Simulation summary

Compound, Symmetry, Case, Theory, Result
Ag2Cu2O3, I41/amd, -, r2SCAN, maximum spin polarization of the current over all directions 0.0 %; max. AM spin splitting 0.00 eV; avg. altermagnetic splitting ΔE_avg 0.000 eV; energy of the lowest non-altermagnetic order relative to the lowest altermagnetic order -15.8 meV per magnetic atom
Sr2MnRuO6, I4/m, -, r2SCAN+U, magnetic moment per atom 0.00 μ_B/atom
GdI2, P63/mmc, -, r2SCAN+rVV10, formation enthalpy -1.53 eV atom⁻¹
C2 Li1 Mg1 Ni6, Fm-3m, -, PBE, maximum atomic magnetic moment μ_max 0.25 μ_B; magnetisation μ0M 0.18 T; Fermi-level spin polarization magnitude 41 %; energy of the lowest non-ferromagnetic order relative to the ferromagnetic state 7 meV per magnetic atom
Cu4 Mg5 S7, P-3m1, -, r2SCAN, V/N 16.2 Å³/atom
AcPtSi, I41md, -, r2SCAN, Pt d-band mismatch vs. Cu (occupied states) 0.45 eV
Ba1 K2 Pt1 Se5, P21/m, spin-restricted, r2SCAN+rVV10, D_calc 5.25 g cm⁻³; cohesive energy Ec 3.76 eV atom⁻¹
LuHTe, Pnma, -, r2SCAN+rVV10, formation enthalpy -1.13 eV atom⁻¹
Ca7 Na1, Im-3m, -, r2SCAN, V/N 42.6 Å³/atom
Ca3InTeI5, R3m, -, HSE06, theoretical smallest valence-to-conduction band separation at the same k-point 2.98 eV
Ag1 P1 S3, C2/m, -, HSE06, theoretical energy gap 2.34 eV
Rb1 Sb3 Zn3, Fmmm, -, r2SCAN, formation enthalpy -0.23 eV atom⁻¹
O13 U5, P2/m, -, r2SCAN+rVV10, V/N 19.2 Å³/atom
Au2 Cs1 I3, Cmcm, -, r2SCAN+rVV10, magnetic moment per atom 0.00 μ_B/atom
CuMn7O12, Imm2, -, r2SCAN, magnetic moment per atom 0.80 μ_B/atom
Cd1 In2 P3 Rb1, P42/mmc, -, r2SCAN, formation enthalpy -0.38 eV atom⁻¹